Simulation summary

compound	symmetry	method	result
Zr4HfSc3	Pmn2_1	r²SCAN	Hf–Zr nearest-neighbor distance 3.15 Å; dNN(Zr–Zr) 3.15 Å; Sc–Zr nearest-neighbor distance 3.16 Å; dNN(Sc–Sc) 3.17 Å
VU2Rb2Se6	C2/m	HSE	calculated minimum direct energy gap 1.78 eV
Ti2Te	I4/mmm	r²SCAN	average Ti Bader charge 0.65 e; average Te Bader charge -1.29 e
Cs2H2Cl3F	Fmm2	r2SCAN+rVV10	density of states effective mass for electrons 0.48 mₑ; Nc at room temperature 8.4e+18 per cm³; energy separation to the next conduction band 0.75 eV; hole mass 1.8 mₑ; valence-band density-of-states effective mass 4.0 mₑ; effective density of states in the valence band at room temperature 2e+20 per cm³